Computed values

Y–Nb pair (neutral atoms, isolated), lowest potential curve found, separated-atom asymptote set to zero by scalar-relativistic r2SCAN (remark: not checked against measurements) -> potential energy of interaction with the atoms 1.4 Å apart 30.98 eV, potential energy of interaction with the atoms 1.5 Å apart 18.42 eV, potential energy of interaction with the atoms 1.6 Å apart 10.29 eV, potential energy of interaction with the atoms 1.8 Å apart 2.030 eV, potential energy of interaction with the atoms 2 Å apart -0.758 eV, potential energy of interaction with the atoms 2.2 Å apart -1.753 eV
InGaZnO4 in the amorphous state, Zn atom (with a share of the trapped electrons; neighbours O at 1.98, 2.01 and 2.08 Å; nearest metal In at 2.71 Å; 1.56 Å from the defect) at an O vacancy (charge 0; the missing O was bonded to 3 In and 1 Zn; nearest metals Zn at 1.6 Å, In at 2.0 Å, In at 2.3 Å, In at 2.5 Å and Zn at 3.0 Å) by r2SCAN (remark: a learned potential made the glass) -> additional s electron count in the atom's sphere compared with its defect-free value 0.07
clean Mo(110), C atom (bonded to 2 O and C, and to Mo of the surface) of intact adsorbed tBuCOOH, adsorption density 0.89 nm⁻² by r2SCAN on r2SCAN+rVV10 geometries -> Bader effective charge of carbon in the ground state 0.63 e, C Bader charge (core-hole state, incl. hole charge) -0.11 e, increase in the adsorbate's Bader electron population with the core hole (an overestimate of the charge transfer) 0.70
monoclinic P21/c ZrO2 with 6.25% cation-site Be doping and 3.12% of O sites vacant for charge compensation, σ = 0, single SQS configuration, Zr30Be2O62 by LDA -> mean static dielectric constant at fixed strain 17.9, lowest principal static dielectric constant at constant strain 15.4, middle principal static relative permittivity at fixed strain 18.5, maximum principal value of the clamped static dielectric tensor (constant strain) 19.9
CHOH* dissociation to CH* + OH* on NbSi2(10-12)-Si by harmonic transition-state theory on RPBE//rev-vdW-DF2 (remark: the surface itself rearranges) -> log10 of the forward rate constant in s⁻¹ at 200 °C 8.8, log10 of the forward rate constant in s⁻¹ at 300 °C 9.6, log10 of the forward rate constant in s⁻¹ at 400 °C 10.2
orthorhombic Pca2_1 ZrO2 doped with Ge on 6.25% of the cation sites, with uncompensated vacancies on 1.56% of the O sites, cell and ions relaxed to zero stress, single Zr30Ge2O63 SQS cell, single-domain state, 1 along the long axis, 3 along P measured from the fluorite phase by PBEsol (remark: not checked against measurements) -> piezoelectric constant e33 -1.80 C m⁻², piezoelectric constant e31 -1.61 C m⁻², piezoelectric constant e32 -1.82 C m⁻², piezoelectric constant e15 -0.65 C m⁻², piezoelectric constant e24 0.91 C m⁻²
alpha-phase Al2O3 with a clean exposed (0001) plane, ordered monolayer of the alcohol C8H18O (R-OH → RO* + H*, R = octyl, H* on a surface anion), 3.41 molecules per square nanometre, with 2 in the computational cell by rev-vdW-DF2 (remark: protons moved, so the layer isn't quite the equation's product; a surface atom has sunk, which raises the work function, and another form may be as low) -> N_gauche in the tails 0 per cell, mean number of surface anchoring bonds 1 per molecule, average adsorbate–substrate bond length d(O–Al) 1.82 Å
clean RuAl(110), F atom (in C4F3; bonded to C; F-C 1.31 Å; one of 2 alike) of reacted hexafluorobutadiene (split into 3 × F (on Al and Ru) and C4F3 (on Al and Ru)), adsorption density 1.00 nm⁻² by r2SCAN ΔSCF on r2SCAN+rVV10 geometries (remark: not checked against measurements; other products may be lower) -> F 1s binding energy plus the adsorbate-free surface's work function, minus the 1s binding energy of F bonded to C in gaseous C4F6 at 1.31 Å from its heavy neighbor -2.57 eV, initial-state part of the F 1s shift (relative to F bonded to C in gaseous C4F6, 1.31 Å from its heavy neighbour, after adding the adsorbate-free surface's work function) -0.26 eV, final-state (screening) part of the F 1s shift (relative to F bonded to C in gaseous C4F6, 1.31 Å from its heavy neighbour, after adding the adsorbate-free surface's work function) -2.31 eV